r2SCAN on HSE06 geometries predicts that N on O's site in bixbyite In2O3 [Ia-3] (charge +2, spin 1/2, about C1 symmetry, nucleus: In with 5 O at 2.11 to 2.23 Å and 1 N at 2.32 Å, 2.32 Å from the atom with the most spin) has a quadrupolar coupling constant C_Q of ¹¹⁵In of 138 MHz and a net unpaired spin inside the atomic Voronoi polyhedron of -0.002 electrons.